Calculations on CuP$_2$VSe$_6$ (C2) with rSCAN (remark: doubtful: the average over energy may be far from the value at the Fermi level itself, and can even change the other way) yield a density of electronic states g(E) within roughly 0.2 eV on either side of the Fermi level of 0.443 states/eV per atom.

With DFT-PBE, we obtain for LiOsSn$_2$O$_6$ (Fm-3m) a density of electronic states g(E) within roughly 0.2 eV on either side of the Fermi level of 0.314 states/eV per atom.

Calculations on NiCu$_2$Zn (P4/mmm) (-3% axial strain in the [001] direction) with DFT (r2SCAN) yield a density of electronic states g(E) within roughly 0.2 eV on either side of the Fermi level of 0.268 states/eV per atom, an average electron speed at the Fermi level of 6.810 10⁵ m/s, an elastic strain energy of 3.789 meV per atom and a uniaxial stress (+ tensile, − compressive) of -3.320 GPa.

Calculations on SiSn (P6$_3$/mmc) with LAK yield a density of electronic states g(E) within roughly 0.2 eV on either side of the Fermi level of 0.444 states/eV per atom, an average electron speed at the Fermi level of 10.65 10⁵ m/s and a relative total energy (I-4m2 phase taken as zero) of 2.43 meV per atom.

Calculations on Gd$_3$AlC (Pm-3m) (-0.5% (001) biaxial strain) with revPBE yield a density of electronic states g(E) within roughly 0.2 eV on either side of the Fermi level of 0.517 states/eV per atom, a spin polarization P close to the Fermi level of -24.67 % and a highest spin magnetic moment among all atomic sites of 7.207 μ_B.

With DFT-PBE, we obtain for NiGa$_4$ (I4/mmm) a density of electronic states g(E) within roughly 0.2 eV on either side of the Fermi level of 0.439 states/eV per atom.

Calculations on TaN (Fm-3m) (keeping the VN lattice) with DFT (r2SCAN) yield a density of electronic states g(E) within roughly 0.2 eV on either side of the Fermi level of 0.297 states/eV per atom and an average electron speed at the Fermi level of 12.52 10⁵ m/s.

Calculations on WVS2Te2 (P-6m2) with DFT-PBEsol yield a density of electronic states g(E) within roughly 0.2 eV on either side of the Fermi level of 0.411 states/eV per atom, a spin polarization P close to the Fermi level of -31.35 % and a highest spin magnetic moment among all atomic sites of 0.649 μ_B.

Calculations on TiCu (Amm2) (-3% strain along [100], no Poisson relaxation) with DFT (r2SCAN) yield a density of electronic states g(E) within roughly 0.2 eV on either side of the Fermi level of 0.929 states/eV per atom, an elastic strain energy of 8.111 meV per atom and a uniaxial stress (+ tensile, − compressive) of -5.896 GPa.

With DFT-PBEsol, we obtain for WCu (P4/nmm) (+0.8% (100) biaxial strain) a density of electronic states g(E) within roughly 0.2 eV on either side of the Fermi level of 0.554 states/eV per atom, an average electron speed at the Fermi level of 3.863 10⁵ m/s, an elastic strain energy of 1.550 meV per atom and an avg. in-plane stress (+ = tension) of 2.247 GPa.

Calculations on Ag$_4$S$_3$ (R-3m) (keeping the Ag$_4$Se$_3$ lattice) with WC yield a density of electronic states g(E) within roughly 0.2 eV on either side of the Fermi level of 0.752 states/eV per atom.

With LDA (VWN), we obtain for CrMoN$_2$ (P4/mmm) a density of electronic states g(E) within roughly 0.2 eV on either side of the Fermi level of 0.780 states/eV per atom, an average electron speed at the Fermi level of 3.626 10⁵ m/s, a spin polarization P close to the Fermi level of 13.65 % and a highest spin magnetic moment among all atomic sites of 2.166 μ_B.

With DFT-PBEsol, we obtain for TaNb$_2$C$_3$ (Immm) (+1% (001) biaxial strain) a density of electronic states g(E) within roughly 0.2 eV on either side of the Fermi level of 0.338 states/eV per atom, an elastic strain energy of 4.877 meV per atom and an avg. in-plane stress (+ = tension) of 6.649 GPa.

With DFT-PBE, we obtain for Fe$_3$CdSn (R3m) (-1.5% (0001) biaxial strain) a density of electronic states g(E) within roughly 0.2 eV on either side of the Fermi level of 0.932 states/eV per atom, a spin polarization P close to the Fermi level of -43.62 %, a highest spin magnetic moment among all atomic sites of 2.251 μ_B, an elastic strain energy of 5.351 meV per atom and an avg. in-plane stress (+ = tension) of -3.352 GPa.

Calculations on Co$_4$HfZrSi$_4$ (Cmmm) (applied [001]–[100] shear of +6.75%) with DFT-PBEsol yield a density of electronic states g(E) within roughly 0.2 eV on either side of the Fermi level of 0.540 states/eV per atom, an elastic strain energy of 17.69 meV per atom and a shear stress τ of 6.331 GPa.

With r2SCAN+rVV10, we obtain for V$_2$WMo$_2$C$_5$ (R-3m) a density of electronic states g(E) within roughly 0.2 eV on either side of the Fermi level of 0.460 states/eV per atom.